Computed values

We ran SOGGA11 on a Cl atom occupying a S lattice site (Cl<sub>S</sub>) in Hg<sub>3</sub>CdSTe<sub>3</sub> [Amm2, no. 38] (1-in-4 replacement) and found that its substitutional energy is -0.75 eV.
When the (110) surface of Nb2Ru3In [P4/mmm] (4.5 Å film) is calculated with HISS, the theoretical E<sub>gap</sub> is 0.00 eV.